When a Ga atom (bonded to 5 O; 3.86 Å from the defect) at an O vacancy (charge 0; the missing O was bonded to 2 Ga and 1 Zn; nearest metals Ga at 1.3 Å, Zn at 1.8 Å, Ga at 2.4 Å, Ga at 2.9 Å and Zn at 3.5 Å) in a-GaZnO (Ga:Zn = 5:1) is calculated with r2SCAN (remark: such values missed their lab check; a learned potential made the glass), the C_Q (e²qQ/h) of ⁷¹Ga is 9.9 MHz and the EFG tensor asymmetry is 0.60.
When gaseous Ru(CO)(PH3) (name: carbonyl(phosphine)ruthenium) is calculated with binary-encounter-Bethe (BEB) theory on G0W0 levels//ωB97X-D3(BJ) (remark: not checked against measurements; a ground state's spin is unsure), the electron-impact ionisation rate coefficient for Maxwellian electrons at kT = 2 eV is 1.7e-15 m³/s, the electron-impact ionisation rate coefficient for Maxwellian electrons at kT = 3 eV is 8.5e-15 m³/s, the electron-impact ionisation rate coefficient for Maxwellian electrons at kT = 5 eV is 3.7e-14 m³/s and the electron-impact ionisation rate coefficient for Maxwellian electrons at kT = 10 eV is 1.4e-13 m³/s.
When a surface O atom (bonded to O and 2 Ti; 1.3 Å below the adsorbate-free surface's top heavy atom) beside reacted F2 (split into 2 × F (on Ti)) on anatase TiO<sub>2</sub>(001) hydroxylated to 4.7 terminal OH groups/nm² (areal coverage of 0.78 per square nanometer) is calculated with r²SCAN ΔSCF on r²SCAN+rVV10 geometries (remark: its lab check passed, but had no case like this; the real surface's full reconstruction is left out; other products may be lower), the O 1s initial-state shift vs. the substrate line is 2.36 eV.
We ran HSE06 on the Y<sub>Hf</sub>–V<sub>O</sub> complex in hafnia (Pca2<sub>1</sub>) (charge 0, spin 1/2, on the O site with 3 Hf at a mean 2.10 Å, about C1 symmetry, nucleus: O with 4 Hf at 2.04 to 2.25 Å, 5.46 Å from the atom with the most spin) (remark: the electron may be partly the host's own) and found that its p-orbital spin population in the atom's PAW sphere is 0.007 electrons.
We ran r2SCAN on a Ga atom (bonded to 4 O; 2.68 Å from the defect) at interstitial H (charge -1; as a hydroxyl; nearest metals Ga at 2.4 Å, Ga at 2.6 Å, Ga at 2.7 Å, Ga at 2.7 Å and Ga at 2.8 Å) in a-InGaO (In:Ga = 1:5) (remark: not checked against measurements; a learned potential made the glass; metals trap two of the electrons, and in HSE06 such forms are almost never as stable as charge +1; without the cell's charged background, about 0.2 eV higher per unit of positive charge; with the core hole its sign may differ) and found that its initial-state Ga 1s binding energy relative to the average for gallium in the defect-free film is 0.06 eV and its initial-state ΔBE(Ga 1s) vs. the same atom without the defect is -0.41 eV.
When a V<sub>Al</sub> center in theta-aluminum oxide (Al site, CN = 4 (O), d<sub>avg</sub> = 1.77 Å, M = 3 μB (q = 0), 2 μB (q = -1)) is calculated with HSE06 (remark: the spin is unsure; from an extrapolated curve; such values missed their lab check), the Franck–Condon shift d<sub>FC</sub> in charge state 0, from the geometry of charge state -1 is 1.22 eV and the Huang–Rhys factor S for relaxation in charge state 0 from the geometry of charge state -1 is 19.
We ran HSE06 on O on C's site next to a vacancy of C in 4H-SiC (P63mc) (on the hexagonal site of C and the quasi-cubic site of C, net spin 1 μB at charge +1 and 0 μB at charge 0) (remark: such energies were too low in their lab check) and found that its vertical emission energy for recombination of a conduction band electron with the defect in charge state +1 is 0.92 eV, its vertical optical ionization energy, electron to the conduction band, initial charge state 0 is 1.92 eV, its vertical optical emission energy, defect to valence band, charge 0 before capture is 1.22 eV and its vertical optical transition energy for hole ionization at q = +1 is 2.22 eV.
When a Zn<sub>Hf</sub> center in HZO (Pc) (polar orthorhombic phase, Hf and Zr in alternate (001) planes, charge -1, spin 1/2, about C1 symmetry, nucleus: Zr with 7 O at 2.01 to 2.28 Å, 2.28 Å from the atom with the most spin) is calculated with PBEsol on HSE06 geometries (remark: this charge is never the stable one; the isotropic part lacks core polarization), the anisotropic component (A∥ − A<sub>iso</sub>)/2 of the ⁹¹Zr hyperfine tensor is 0.23 MHz.
We ran PBEsol on N on Ge's site next to Sn on Ge's site in diamond-cubic Ge (Fd-3m) (at the measured lattice, charge 0, C3v symmetry) and found that its N–Ge separation averaged over 3 neighbours of the defect's nitrogen atom (64-site supercell, single-k-point sampling) is 2.096 Å.
We ran RPBE ΔSCF on r²SCAN+rVV10 geometries on a Cl atom (in Cl3Ta; bonded to Ta) of reacted TaCl5 (split into Cl3Ta (on Mo) and 2 × Cl (on Mo)) on clean Mo(110) (areal coverage of 0.89 per square nanometer) (remark: not checked against measurements; other products may be lower; a charge-transfer final state, so the main line may lie higher) and found that its ΔE<sub>B</sub>(Cl 2p3/2) + Φ(adsorbate-free surface), relative to the average over 5 Cl bonded to Ta in gaseous TaCl<sub>5</sub> is -2.74 eV.
We ran r²SCAN on r²SCAN+rVV10 geometries on a B atom (in B2H5; bonded to 3 H and B, and to 3 Co of the surface) of the adsorbed product of the step B2H6 → H* + B2H5* (B2H6 dissociates at its B-H bond) on bare Co(0001) (coverage 1.19 per nm²) (remark: the product may have lower forms) and found that its initial-state Bader charge of B (no core hole) is 0.96 e, its Q<sub>Bader</sub> of B (final state, incl. core-hole charge) is -0.49 e and its increase in the adsorbate's Bader electron population with the core hole (an overestimate of the charge transfer) is 1.08.
We ran transition-state theory on r²SCAN+rVV10 on the reaction La-O + H2 → La-H + H-O of one molecule with one La-O bond in amorphous phase of La<sub>2</sub>Si<sub>2</sub>O<sub>7</sub> (one typical site: 2.53 Å bond, attacked La with 8 O neighbors, leaving O with 4 La neighbors, angles to the bond 93°, 103° and 111°) (remark: not checked against measurements; a learned potential made the glass; other bonds change too; may be several orders of magnitude too high; the search is unsure in glasses with a metal; no tunnelling or back reaction) and found that its log10 of the first-order rate constant in s⁻¹ at 25 °C for a molecule adjacent to the bond is -13.8.
We ran ωB97M-V//r²SCAN+rVV10 on the reaction Al* + 3 F* + Sn(acac)2(g) → Al vacancy + AlF2(acac)(g) + SnF(acac)(g) at a top Al atom (originally bonded to 6 F) on six-coordinate site of α-AlF<sub>3</sub>(01-12) (1.92 nm² supercell) (remark: r2SCAN+rVV10 missed its lab check on which materials etch) and found that its overall ΔE per removed atom is 4.16 eV.
We ran HISS on interstitial O near the interface of Al2O3 on Ga-terminated GaAs(001) (0.7 Å into the GaAs from interface 2, the lower cation-terminated (001) face of GaAs against Al2O3, bonded to 4 Al at charge 0, bonded to 2 Al at charge -2) (remark: one site in one model; shallow levels aren't counted; the defect moves or rebonds away from this site; its depth differs with its charge) and found that its stable charge state at the VBM of GaAs is 0.00 e and its lowest-energy charge state with the Fermi level at the GaAs CBM is -2 e.
When the reaction RhCp(CO)2* → RhCp(CO)* + CO* on Rh(211) precovered with 7.9 NH per nm² (supercell area of 1.78 nm²) is calculated with optB88-vdW//rev-vdW-DF2 (remark: the same calculation in rev-vdW-DF2 missed its lab check on clean surfaces' barriers; the barrier may be too high, as the path starts above the reactants' lowest state), the energy of the activated complex relative to the reactant in the gas phase is -2.07 eV and the TS energy shift, covered minus clean surface, gas-referenced is 2.40 eV.
We ran DD-r²SCAN on N on O's site in monoclinic ZrO2 (P21/c) (on the O site with 3 Zr neighbours at a mean 2.09 Å, net spin 0 μB at charge +3 and 1 μB at charge +2, in a metastable form at charge +2) (remark: one charge is never the lowest (negative U); the spin is unsure; a lower electronic state was found; the carrier changes its orbital on the way; one vibration describes it poorly; such barriers missed their lab check, and real ones can be far lower) and found that its ΔE<sub>b</sub> for e⁻ capture (Marcus), initial charge state +3 is 0.14 eV.